HISS + transition-state theory with r²SCAN prefactors run on interstitial H in amorphous In-Ga-Zn oxide (In:Ga:Zn = 3:1:2), mean over samples (remark: a learned potential made the glass; the activation energy is too high, to judge by measurements) finished: log10(D [cm²/s]) (q = +1, T = 100 °C) = -18.4, log10(D [cm²/s]) (q = +1, T = 200 °C) = -14.8, log10(D [cm²/s]) (q = +1, T = 300 °C) = -12.5, log10(D [cm²/s]) (q = +1, T = 400 °C) = -10.8
r²SCAN + transition-state theory run on H at an interstitial site in low-density amorphous InGaZnO4, ρ = 5.53 g cm⁻³, mean value over samples (remark: a learned potential made the glass; the activation energy is too high, to judge by measurements) finished: log10 of the defect diffusion coefficient in cm²/s at 100 °C, with the Fermi level at the CBM and trapping at charge -1 = -18.8, log10 of the defect diffusion coefficient in cm²/s at 200 °C, with the Fermi level at the CBM and trapping at charge -1 = -15.2, log10 of the defect diffusion coefficient in cm²/s at 300 °C, with the Fermi level at the CBM and trapping at charge -1 = -12.9, log10 of the defect diffusion coefficient in cm²/s at 400 °C, with the Fermi level at the CBM and trapping at charge -1 = -11.2